r2SCAN ΔSCF on r2SCAN+rVV10 geometries run on bare Co(0001), surface Co atom (bonded to 9 Co, and to C of the adsorbate; 0.1 Å above the adsorbate-free surface's top heavy atom) beside intact adsorbed W(CO)6, coverage 1.19 per nm² (remark: its lab check passed, but had no case like this; at best metastable, as a reacted form is lower; about the mean of a spin-split line) finished: Co 2p3/2 CLS relative to the substrate component = 0.06 eV, initial-state component of the Co 2p3/2 binding energy shift with respect to the substrate line = -0.12 eV, final-state relaxation term in BE(Co 2p3/2) − BE(substrate Co 2p3/2) = 0.18 eV